DFT results

* Na2Mn2TiSe6 (C2/m, monoclinic): r2SCAN meta-GGA electron effective mass m* 1.90 m₀